Calculated properties

monoclinic Ca3LuO12Ti4 (Pm, no. 6)
functional: DFT-HSE06
computed band gap: 0.00 eV

NbPdB (Cmcm)
functional: DFT-r2SCAN
computed band gap: 0.00 eV

AgSbSeS (P4/mmm)
functional: DFT-HSE06
computed band gap: 0.00 eV

hexagonal In2Pd3 (P63/mmc, no. 194)
functional: DFT-r2SCAN
computed band gap: 0.00 eV

monoclinic Ag4Ge2MnS7 (Cc, no. 9)
functional: DFT-HSE06
computed band gap: 2.16 eV

NaBaIF2 (P4mm)
functional: DFT-HSE06
computed band gap: 5.53 eV

Co2Ni5Pt (Pbam)
functional: DFT-HSE06
computed band gap: 0.00 eV

hexagonal Ni2Sn2Zn3 (P63/mmc, no. 194)
functional: DFT-r2SCAN
computed band gap: 0.00 eV

monoclinic BO8Pb4V (P21/c, no. 14)
functional: DFT-HSE06
computed band gap: 3.99 eV

monoclinic Bi4NiPt (P21/c, no. 14)
functional: r2SCAN+rVV10
computed band gap: 0.00 eV

orthorhombic Ca5N5V (Pbcm, no. 57)
functional: DFT-HSE06
computed band gap: 2.79 eV

triclinic BaF8Hg2Tc (P-1, no. 2)
functional: DFT-HSE06
computed band gap: 4.13 eV

monoclinic Mo5Ti4 (C2/m, no. 12)
functional: DFT-r2SCAN
computed band gap: 0.00 eV

orthorhombic FeLaSb2 (Pmma, no. 51)
functional: DFT-r2SCAN
computed band gap: 0.00 eV

GeO (Imm2)
functional: DFT-HSE06
computed band gap: 3.19 eV

CsPH2Cl8 (P-1)
functional: DFT-HSE06
computed band gap: 3.36 eV